Computed values

HSE gives Ba<sub>2</sub>PbS<sub>3</sub> [P-3m1, #164] a ΔE<sub>f</sub> of -1.70 eV per atom. RPA@r²SCAN predicts that Co2CuAl4 [R-3m] has a ΔE<sub>f</sub> of -0.34 eV per atom. r²SCAN-L gives HfRuGe [Ima2] (remark: doubtful: it includes the strain energy of another functional's geometry) a ΔE<sub>f</sub> of -0.74 eV per atom. LDA gives CClN [P4/nmm, #129] a ΔE<sub>f</sub> of 0.28 eV per atom. LDA predicts that SrAu<sub>2</sub>GeS<sub>2</sub>Se<sub>2</sub> [P2<sub>1</sub>2<sub>1</sub>2, #18] (remark: doubtful: it includes the strain energy of another functional's geometry) has a ΔE<sub>f</sub> of -0.65 eV per atom. GGA-PBEsol gives Sc2CS [P-4m2] a ΔE<sub>f</sub> of -0.92 eV per atom. GGA-PBEsol gives GaAl<sub>2</sub>As<sub>3</sub> [P3m1, #156] a ΔE<sub>f</sub> of -0.38 eV per atom. LDA predicts that Cd<sub>5</sub>S<sub>4</sub>Te [I-4, #82] has a ΔE<sub>f</sub> of -0.64 eV per atom. GGA-PBEsol gives Au<sub>4</sub>Sc<sub>4</sub>TeSe<sub>7</sub> [Pm, #6] a ΔE<sub>f</sub> of -0.88 eV per atom. GGA-PBEsol gives Sc2PSe [Pmmn] a ΔE<sub>f</sub> of -1.70 eV per atom. GGA-PBEsol predicts that Zn6S3Se2Te [R3m] has a ΔE<sub>f</sub> of -0.65 eV per atom. GGA-PBEsol predicts that InB<sub>3</sub>N<sub>4</sub> [Cm, #8] has a ΔE<sub>f</sub> of -0.71 eV per atom. SCAN+rVV10 predicts that LaPdAl [P-6m2, #187] has a ΔE<sub>f</sub> of -0.82 eV per atom. r²SCAN+SOC gives zirconium disilicide [P6<sub>2</sub>22, #180] a ΔE<sub>f</sub> of -0.50 eV per atom. In the lab, ZrSi2 (Cmcm) shows a formation enthalpy of -162 kJ/mol. MACE-MPA-0 (machine-learned potential) gives catangasite (Ca<sub>3</sub>Ga<sub>3</sub>Si<sub>2</sub>TaO<sub>14</sub>) a ΔE<sub>f</sub> of -2.82 eV per atom. MACE-MPA-0+D3(BJ) (machine-learned potential) predicts that C<sub>4</sub>H<sub>9</sub>PO<sub>4</sub>S [Pc, #7] has a ΔE<sub>f</sub> of -0.61 eV per atom. r²SCAN predicts that Ba2AgAl [R3m] has a ΔE<sub>f</sub> of -0.22 eV per atom. r²SCAN predicts that Li<sub>2</sub>FeBr<sub>5</sub> [Cm, #8] (remark: doubtful: it includes the strain energy of another functional's geometry) has a ΔE<sub>f</sub> of -1.29 eV per atom. r²SCAN gives Nb<sub>3</sub>TiN<sub>3</sub> [Immm, #71] a ΔE<sub>f</sub> of -1.25 eV per atom. r²SCAN gives KScSe2 [P4/mbm] a ΔE<sub>f</sub> of -1.53 eV per atom. AM05 predicts that an atomically thin sheet of argentous fluoride has a ΔE<sub>f</sub> of -0.82 eV per atom. LDA gives Ga<sub>5</sub>N<sub>4</sub>As [R3m, #160] (remark: doubtful: it includes the strain energy of another functional's geometry) a ΔE<sub>f</sub> of -0.60 eV per atom. HSE predicts that Ti<sub>2</sub>ZrPd<sub>4</sub>Ge<sub>2</sub>Si<sub>2</sub> [Immm, #71] has a ΔE<sub>f</sub> of -0.87 eV per atom. LDA predicts that UPt2Al3 [P6/mmm] (remark: not the ground state) has a ΔE<sub>f</sub> of -0.68 eV per atom.